First-principles data

PBE run on BN, sheet, +1% biaxial strain in its plane finished: elastic strain energy = 5.826 meV/atom, mean in-plane 2D stress (positive = tensile) = 3.386 N/m
Tersoff (force field) run on ordered Ge0.25Si0.75 (P-4m2), (100) plane strained biaxially by -1.5% finished: elastic strain energy = 5.780 meV/atom, mean in-plane stress σ_∥ (positive = tensile) = -3.055 GPa
PBEsol run on 18H-SiC, (11-20) plane strained biaxially by -2% finished: elastic strain energy = 14.55 meV/atom, mean in-plane stress σ_∥ (positive = tensile) = -11.43 GPa
MACE-MPA-0 (machine-learned potential) run on ordered Ga1.5Al0.5O3 (R3), (0001) plane strained biaxially by +3% finished: elastic strain energy = 23.32 meV/atom, mean in-plane stress σ_∥ (positive = tensile) = 12.38 GPa
GFN1-xTB (tight binding) run on ordered Sn0.25Si0.25Ge0.5 (I-42d), uniaxially strained by +2% along [001], zero transverse strain finished: elastic strain energy = 3.258 meV/atom, uniaxial stress σ (positive in tension) = 2.049 GPa
PET-OMAD-S+D3(BJ) (machine-learned potential) run on Ga7P4As2Sb (R3m), -1.5% uniaxial strain along [0001] finished: elastic strain energy = 1.855 meV/atom, uniaxial stress σ (positive in tension) = -1.904 GPa
PBEsol run on LaCuOS (P4/nmm), +1% biaxial strain in the (001) plane finished: elastic strain energy = 1.574 meV/atom, mean in-plane stress σ_∥ (positive = tensile) = 1.622 GPa
PBEsol run on ordered Sn0.3125Ge0.3125Si0.375 (Cm), (001) plane strained biaxially by +2.25% finished: elastic strain energy = 8.395 meV/atom, mean in-plane stress σ_∥ (positive = tensile) = 2.356 GPa